At the HSE06-D3//r2SCAN+rVV10 level, AlMe3 adsorbed on GaN(10-10), with one F on each top Ga and one H on each top N (coverage 1.01 per nm², intact) (remark: not checked against measurements; at best metastable, as a reacted form is lower in r2SCAN+rVV10) shows an adsorption energy referenced to half a gas-phase Al2Me6 dimer of -0.61 eV. At the RPBE-D3(0) on r2SCAN+rVV10 geometries level, one Xe atom on free-standing monolayer h-BN with a ten-atom hole (two fused rings) whose 8 rim atoms each carry one H (the relaxed defect's two sides differ, and one is called the upper) (remark: r2SCAN+rVV10 missed its lab check on the few such cases measured) shows an adsorption energy (in its physisorption well on the upper side, negative if bound) of -0.148 eV and an adsorption energy (in its physisorption well on the way out below, negative if bound) of -0.197 eV. According to ωB97M-V//r2SCAN+rVV10, AlCl3 on an a-SiO2 slab with surface densities of 2.1 trimethylsiloxy and 2.1 OH per nm² (molecular adsorption, coverage 0.69 nm⁻²) (remark: not checked against measurements; distant slab atoms move, so it may depend on the cell's size; one small patch, and a learned potential made the glass; the surface is metastable, as it has a lower form) has an E_ads (vs. ½ Al2Cl6) of -1.12 eV. At the RPBE-D3(0) on r2SCAN+rVV10 geometries level, one Kr atom on free-standing monolayer h-BN with a four-atom hole (one N and its three neighbours) whose 6 rim atoms are replaced by O (remark: r2SCAN+rVV10 missed its lab check on the few such cases measured) shows an adsorption energy E_ads in the physisorbed state (negative when bound) of -0.116 eV.